Calculated properties

Formula	Symmetry	Theory	Result
RbBiCuBr6	P1, #1	r2SCAN+U+rVV10	unsigned quadrupole coupling constant (QCC) of Bi 166 MHz; highest ν_NQR(Bi) 25.3 MHz; electric field gradient Vzz at Cu 13.3 ×10²¹ V/m²; asymmetry parameter η of the Cu EFG tensor 0.88; unsigned quadrupole coupling constant (QCC) of Cu 70.7 MHz; highest ν_NQR(Cu) 39.7 MHz
LaPd2Sb	R-3m, #166	r²SCAN	unsigned quadrupole coupling constant (QCC) of Pd 196 MHz; highest ν_NQR(Pd) 58.9 MHz; electric field gradient Vzz at Sb -10.4 ×10²¹ V/m²; asymmetry parameter η of the Sb EFG tensor 0.00; unsigned quadrupole coupling constant (QCC) of Sb 137 MHz; highest ν_NQR(Sb) 41.1 MHz
NaLiUBr6	P-31c	r2SCAN+U	unsigned quadrupole coupling constant (QCC) of Li 0.0069 MHz; highest ν_NQR(Li) 0.0035 MHz; electric field gradient Vzz at Br 8.99 ×10²¹ V/m²; asymmetry parameter η of the Br EFG tensor 1; unsigned quadrupole coupling constant (QCC) of Br 67.1 MHz; highest ν_NQR(Br) 38.7 MHz
LaCuPBr	R-3m	r2SCAN+rVV10	unsigned quadrupole coupling constant (QCC) of Cu 5.89 MHz; highest ν_NQR(Cu) 2.95 MHz; electric field gradient Vzz at P -0.141 ×10²¹ V/m²; asymmetry parameter η of the P EFG tensor 0.00; electric field gradient Vzz at Br 0.86 ×10²¹ V/m²; asymmetry parameter η of the Br EFG tensor 0.00
Mg2Co5NiB2	P4/mbm, #127	r²SCAN	unsigned quadrupole coupling constant (QCC) of Ni 13.6 MHz; highest ν_NQR(Ni) 6.81 MHz; electric field gradient Vzz at B 0.35 ×10²¹ V/m²; asymmetry parameter η of the B EFG tensor 0.79; unsigned quadrupole coupling constant (QCC) of B 0.340 MHz; highest ν_NQR(B) 0.187 MHz
HfZrZn2Ga	Amm2, #38	r²SCAN	unsigned quadrupole coupling constant (QCC) of Zr 30.3 MHz; highest ν_NQR(Zr) 8.95 MHz; electric field gradient Vzz at Ga 6.27 ×10²¹ V/m²; asymmetry parameter η of the Ga EFG tensor 0.96; unsigned quadrupole coupling constant (QCC) of Ga 25.9 MHz; highest ν_NQR(Ga) 14.8 MHz
RbAgCu2Br4	I222	r2SCAN+rVV10	unsigned quadrupole coupling constant (QCC) of Br 122 MHz; highest ν_NQR(Br) 70.0 MHz
LaCo3Ni2	P6/mmm	r²SCAN	unsigned quadrupole coupling constant (QCC) of Co 24.0 MHz; highest ν_NQR(Co) 4.98 MHz; electric field gradient Vzz at Ni -2.00 ×10²¹ V/m²; asymmetry parameter η of the Ni EFG tensor 0.00; unsigned quadrupole coupling constant (QCC) of Ni 7.83 MHz; highest ν_NQR(Ni) 3.92 MHz
CuC10N2H8I2Cl2	P-1, #2	r2SCAN+rVV10	unsigned quadrupole coupling constant (QCC) of Cu 36.3 MHz; highest ν_NQR(Cu) 18.2 MHz; electric field gradient Vzz at I 115 ×10²¹ V/m²; asymmetry parameter η of the I EFG tensor 0.07; unsigned quadrupole coupling constant (QCC) of I 1920 MHz; highest ν_NQR(I) 576 MHz
Ca3Ru4Ge4	I-43m, #217	r²SCAN	unsigned quadrupole coupling constant (QCC) of Ru 48.9 MHz; highest ν_NQR(Ru) 14.7 MHz; electric field gradient Vzz at Ge -10.0 ×10²¹ V/m²; asymmetry parameter η of the Ge EFG tensor 0.00; unsigned quadrupole coupling constant (QCC) of Ge 47.5 MHz; highest ν_NQR(Ge) 7.91 MHz
K6Na3GaP4	P63/mmc, #194	r2SCAN+rVV10	unsigned quadrupole coupling constant (QCC) of Na 1.90 MHz; highest ν_NQR(Na) 0.972 MHz; electric field gradient Vzz at Ga 15.0 ×10²¹ V/m²; asymmetry parameter η of the Ga EFG tensor 0.00; unsigned quadrupole coupling constant (QCC) of Ga 62.0 MHz; highest ν_NQR(Ga) 31.0 MHz
BiBO3	Pna21, #33	r²SCAN	unsigned quadrupole coupling constant (QCC) of B 3.03 MHz; highest ν_NQR(B) 1.52 MHz
C18H16FeNO3Re	P-1, #2	r2SCAN+rVV10	unsigned quadrupole coupling constant (QCC) of Re 1542 MHz; highest ν_NQR(Re) 459 MHz; electric field gradient Vzz at Fe 12.1 ×10²¹ V/m²; asymmetry parameter η of the Fe EFG tensor 0.12
SrCa2Br6	C2/m, #12	r2SCAN+rVV10	unsigned quadrupole coupling constant (QCC) of Ca 0.979 MHz; highest ν_NQR(Ca) 0.210 MHz
Sc8InS4	I4/m, #87	r²SCAN	unsigned quadrupole coupling constant (QCC) of S 1.88 MHz; highest ν_NQR(S) 0.945 MHz
K2La2PaS6	C2/m	r2SCAN+rVV10	unsigned quadrupole coupling constant (QCC) of La 39.8 MHz; highest ν_NQR(La) 8.53 MHz
LaCu9Al2	I41/amd, #141	r²SCAN	unsigned quadrupole coupling constant (QCC) of Al 4.77 MHz; highest ν_NQR(Al) 1.29 MHz
CaIrZnIn	C2/m, #12	r²SCAN	unsigned quadrupole coupling constant (QCC) of Zn 19.1 MHz; highest ν_NQR(Zn) 5.71 MHz; electric field gradient Vzz at In 7.51 ×10²¹ V/m²; asymmetry parameter η of the In EFG tensor 0.89; unsigned quadrupole coupling constant (QCC) of In 140 MHz; highest ν_NQR(In) 21.8 MHz
Ca2BeN2	I4/mmm, #139	r²SCAN	unsigned quadrupole coupling constant (QCC) of Be 2.12 MHz; highest ν_NQR(Be) 1.06 MHz; electric field gradient Vzz at N -0.40 ×10²¹ V/m²; asymmetry parameter η of the N EFG tensor 0.00; unsigned quadrupole coupling constant (QCC) of N 0.200 MHz; highest ν_NQR(N) 0.150 MHz
RbLu(SeO3)2	P63mc, #186	r²SCAN	unsigned quadrupole coupling constant (QCC) of Lu 712 MHz; highest ν_NQR(Lu) 153 MHz
Ca2In8Bi	P4/mmm, #123	r²SCAN	unsigned quadrupole coupling constant (QCC) of Bi 353 MHz; highest ν_NQR(Bi) 58.8 MHz
Ti6NS2	C2/m, #12	r²SCAN	unsigned quadrupole coupling constant (QCC) of S 4.39 MHz; highest ν_NQR(S) 2.20 MHz
CaIn8Bi6	R-3	r2SCAN+rVV10	unsigned quadrupole coupling constant (QCC) of Bi 223 MHz; highest ν_NQR(Bi) 36.9 MHz
InBF4	Pmn21, #31	r²SCAN	unsigned quadrupole coupling constant (QCC) of B 0.147 MHz; highest ν_NQR(B) 0.073 MHz
Sc4MoSi3	I4/mcm, #140	r²SCAN	unsigned quadrupole coupling constant (QCC) of Mo 4.07 MHz; highest ν_NQR(Mo) 1.22 MHz
Sr2PdZnN	P21/m	r²SCAN	unsigned quadrupole coupling constant (QCC) of N 1.09 MHz; highest ν_NQR(N) 0.949 MHz
MnPt6In	P4/mmm, #123	r²SCAN	unsigned quadrupole coupling constant (QCC) of In 19.7 MHz; highest ν_NQR(In) 3.28 MHz
Sr2CrTaO6	I4/m	r2SCAN+U	unsigned quadrupole coupling constant (QCC) of Cr 0.585 MHz; highest ν_NQR(Cr) 0.293 MHz; electric field gradient Vzz at Ta 0.89 ×10²¹ V/m²; asymmetry parameter η of the Ta EFG tensor 0.00; unsigned quadrupole coupling constant (QCC) of Ta 68.4 MHz; highest ν_NQR(Ta) 14.7 MHz
TiPdCu2	Pmmn, #59	r²SCAN	unsigned quadrupole coupling constant (QCC) of Pd 155 MHz; highest ν_NQR(Pd) 42.4 MHz; electric field gradient Vzz at Cu 1.19 ×10²¹ V/m²; asymmetry parameter η of the Cu EFG tensor 0.14; unsigned quadrupole coupling constant (QCC) of Cu 6.32 MHz; highest ν_NQR(Cu) 3.17 MHz
La2ScRhPd2Sn3	Amm2	r²SCAN	unsigned quadrupole coupling constant (QCC) of Pd 270 MHz; highest ν_NQR(Pd) 80.8 MHz
BaMnVF7	C2/c, #15	r2SCAN+U	unsigned quadrupole coupling constant (QCC) of Mn 28.6 MHz; highest ν_NQR(Mn) 7.73 MHz
CeGdAl2O6	Imm2	r2SCAN+U	unsigned quadrupole coupling constant (QCC) of Al 0.556 MHz; highest ν_NQR(Al) 0.166 MHz